- CsCl-type FeAl, +3% shear strain between [001] and [110]: r2SCAN+SOC magnetic moment 0.4 μB/atom
- MoAu3Te4 (P-43m), on the lattice of MoCu3Te4: DFT-r2SCAN magnetic moment 0.1 μB/atom
- CoNiAl2 (Fm-3m): DFT-HSE06 magnetic moment 0.4 μB/atom
- Fe3Mn2Pt4Ni3 (P2/m): DFT-PBEsol (remark: doubtful) magnetic moment 1.0 μB/atom
- MgFeSn2O6 (R3): r2SCAN+rVV10 magnetic moment 0.4 μB/atom
- TaRuCoGa (F-43m), -1% biaxial strain in the (111) plane: DFT-HSE06 magnetic moment 0.2 μB/atom
- Mn2FeAl (Fm-3m): r2SCAN+SOC (remark: not the ground state) magnetic moment 1.9 μB/atom
- CrRh4CuAl2 (P4/mmm): DFT-r2SCAN magnetic moment 0.3 μB/atom
- RuIr2Co (Pmmm), spins parallel: DFT-PBEsol (remark: doubtful) magnetic moment 0.3 μB/atom
- Mn3B4 (Immm), at 16 GPa: DFT-PBEsol magnetic moment 0.6 μB/atom
- FeCo3Zn4 (P4/mmm), +1.5% biaxial strain in the (001) plane: DFT-r2SCAN magnetic moment 0.9 μB/atom
- PdFe2Te4 (C2/m), spins 90° spiral: DFT-PBEsol magnetic moment 0.0 μB/atom